Simulation summary

Al3As2BGa2Sb4 in Cm
functional: HSE
remark: doubtful: it includes the strain energy of another functional's geometry
formation energy referenced to the Cm phases of Ga2Al3BAs6 and Ga2Al3BSb6: 25.13 meV atom⁻¹

Al3As4BGa2Sb2 in Cm
functional: r²SCAN
formation energy referenced to the Cm phases of Ga2Al3BAs6 and Ga2Al3BSb6: 52.06 meV atom⁻¹